* ScNbN2 (space group P6_3/mmc): r²SCAN formation enthalpy -1.87 eV per atom
* C8H26Br6O4S4Te (space group P-1): r²SCAN+rVV10 formation enthalpy -0.36 eV per atom
* KVMoF6 (space group P312): r²SCAN+U formation enthalpy -2.93 eV per atom
* Ca2PbI6 (space group R-3m): r²SCAN+rVV10 formation enthalpy -1.48 eV per atom
* Ba3BAsS7 (space group Pnma): r²SCAN+rVV10 formation enthalpy -1.49 eV per atom
* Co3Ni2Ir2 (space group C2/m): r²SCAN formation enthalpy 0.04 eV per atom
* WIr2 (space group Pnma): r²SCAN formation enthalpy -0.37 eV per atom
* Ag6InF12 (space group R-3): r²SCAN formation enthalpy -1.59 eV per atom
* Sr2CdWO6 (space group P21/c): r²SCAN formation enthalpy -2.63 eV per atom
* CrFe2C (space group Pnma): r²SCAN formation enthalpy 0.19 eV per atom
* Cs3I2F (space group Cmcm): r²SCAN+rVV10 formation enthalpy -2.13 eV per atom
* CuSeS (space group P2/m): r²SCAN formation enthalpy -0.14 eV per atom
* BaGaSn2 (space group P2_1/m): r²SCAN formation enthalpy -0.51 eV per atom
* ScCrRh6 (space group P4/mmm): r²SCAN formation enthalpy -0.38 eV per atom
* Mg3HfCo8 (space group P3m1): r²SCAN formation enthalpy -0.07 eV per atom
* Y2Mn7B3 (space group P6/mmm): r²SCAN formation enthalpy -0.24 eV per atom